Simulation summary

When the (110) surface of Ga₂AsBi [I4̄2d] (film thickness 10.6 Å) is calculated with r2SCAN meta-GGA, the electron affinity is 3.95 eV.
When a sheet of TiCl3 [C2/c] (1 layer) is calculated with HSE12s (remark: doubtful: this k-mesh is coarse for a metal), the electron affinity is 4.37 eV.